Simulation summary

With r2SCAN on HSE06 geometries, we obtain for Ni replacing Ti in anatase titanium dioxide (charge -1, spin 1/2, about D2d symmetry, nucleus: Ti with 6 O at 1.85 to 1.99 Å, 3.75 Å from the atom with the most spin, mean of 4 alike) a Voronoi spin population of the atom of 0.015 electrons.
Calculations on a surface O atom (bonded to H and Si, and to Ga of the adsorbate; donating an H bond to O; 0.1 Å below the adsorbate-free surface's top heavy atom) beside the adsorbed product of the step O-GaEt2* + NH3 → O-GaEt(NH2)* + C2H6 (earlier: GaEt3 binds at O-H and loses Et as C2H6) on α-cristobalite SiO2(101) with 4.9 single silanols per nm² (coverage 0.61 per nm²) with HSE06 ΔSCF on r2SCAN+rVV10 geometries (remark: its lab check passed, but had no case like this; the product may have lower forms) yield an O 1s binding energy (referenced to the vacuum level of the adsorbate-free surface, calibrated to one measured line) of 539.31 eV and an O 1s BE shift from the substrate signal of 1.36 eV.
With LAK on r2SCAN geometries, we obtain for an In atom (bonded to 5 O; 2.95 Å from the defect) at interstitial H (charge -1; as a hydroxyl; nearest metals Zn at 2.5 Å, In at 2.6 Å, In at 2.6 Å, Ga at 2.6 Å and In at 2.9 Å) in amorphous In-Ga-Zn oxide (In:Ga:Zn = 3:1:1) (remark: such values missed their lab check, which had only other elements; a learned potential made the glass; metals trap two of the electrons, and in HSE06 such forms are almost never as stable as charge +1; includes a lasting rearrangement of the glass) a nuclear quadrupole interaction constant C_Q(¹¹⁵In) of 149 MHz.
Calculations on the Si PKA in disilicon dinitride oxide (sinoite structure with axes ordered c < b < a, struck atom with 3 N and 1 O neighbours, 200-atom supercell at 0 K, kicked along [-1 0.3 -0.33], 23° from pointing at a bonded neighbour, on a path that misses the O atom 1.5 Å ahead by 0.6 Å, one trajectory after a 32.6 eV recoil) with r2SCAN molecular dynamics yield a PE at 37.58 fs, referenced to the perfect lattice of 23.53 eV, a PE at 55.86 fs, referenced to the perfect lattice of 25.08 eV, a PE at 82.77 fs, referenced to the perfect lattice of 26.45 eV, a PE at 124.73 fs, referenced to the perfect lattice of 23.71 eV, a PE at 185.21 fs, referenced to the perfect lattice of 22.61 eV and a PE at 276.43 fs, referenced to the perfect lattice of 21.05 eV.